r2SCAN ΔSCF on r2SCAN+rVV10 geometries run on hydroxylated (0001) slab of hexagonal La2O3 (OH coverage: 10.0 nm⁻²), C atom (in C2H5Zn; bonded to 2 H, C and Zn) of the adsorbed product of the step O-H* + ZnEt2 → O-ZnEt* + C2H6, surface coverage 0.83 nm⁻² (remark: not checked against measurements; one of several forms of this termination; the surface is metastable, as it has a lower form; the product may have lower forms) finished: initial-state contribution to the C 1s core-level shift relative to C bonded to 2 H, C and Zn in gas-phase ZnEt2 = -1.12 eV
r2SCAN ΔSCF on r2SCAN+rVV10 geometries run on hydroxylated (0001) surface of α-Al2O3 with a bridging OH density of 15.3 nm⁻², C atom (bonded to O and 2 C; one of 6 alike) of intact adsorbed In(acac)3, surface coverage 0.73 nm⁻² (remark: not checked against measurements) finished: initial-state part of the C 1s shift (relative to C bonded to O and 2 C in gaseous In(acac)3) = -0.05 eV